PBE gives the (100) surface of AgAl [P2/m] (8.6 Å film) a density of states within about 0.2 eV of the Fermi level of 0.408 states/eV per atom.
PBE predicts that a N-for-O substitution (NO) (site 3 of 4) in ScInSi$_{2}$O$_{7}$ [C2] (14.3% N-doped) has a net spin moment of the cell of 1 μB and a largest spin moment on one atom of 0.475 μB.
r2SCAN+rVV10 gives a two-dimensional crystal of ordered W$_{0.5}$Mo$_{0.5}$O$_{3}$ [Pmn2$_{1}$] (2 ML) an electron affinity of 7.56 eV.
PBE predicts that Si3P4 [P63/m] has a lattice constant a of 9.798 Å, a lattice constant c of 3.685 Å, a density of 2.256 g/cm³, a mean distance to the nearest neighbour of 2.258 Å and a mean distance from Si to its 4 nearest neighbours of 2.264 Å.